Simulation summary

Q: What does r2SCAN+rVV10 give for boron monoarsenide (BAs) [P6₃/mmc] (+1% (0001) biaxial strain)?
A: The out-of-plane strain ε⊥ for the (0001) orientation is 0.035 %.

Q: What does PBE give for Li₄CaCdGe₂ [R3̄m] (+2% (0001) biaxial strain)?
A: The out-of-plane strain ε⊥ for the (0001) orientation is -1.278 %.

Task: estimate the PBE result for MnS [R-3m] (-0.75% biaxial strain in the (0001) plane).
Answer: out-of-plane strain ε⊥ for the (0001) orientation 0.631 %

Task: estimate the PBE+D3(BJ) result for CdI2-type platinum(IV) selenide (+0.8% (0001) biaxial strain).
Answer: out-of-plane strain ε⊥ for the (0001) orientation -1.097 %

Task: estimate the PBEsol result for ScBi₂FeO₆ [R3] (-1% (0001) biaxial strain) (remark: not the ground state).
Answer: out-of-plane strain ε⊥ for the (0001) orientation 0.889 %

Q: What does PBE+D3(BJ) give for As8Te9 [R-3m] (-0.5% biaxial strain in the (0001) plane)?
A: The out-of-plane strain ε⊥ for the (0001) orientation is 0.560 %.

Task: estimate the PBE result for VAl₃O₆ [R3] (+2% (0001) biaxial strain).
Answer: out-of-plane strain ε⊥ for the (0001) orientation -1.228 %

Q: What does PBEsol give for In₂GaN₃ [P3m1] (-3% (0001) biaxial strain)?
A: The out-of-plane strain ε⊥ for the (0001) orientation is 1.966 %.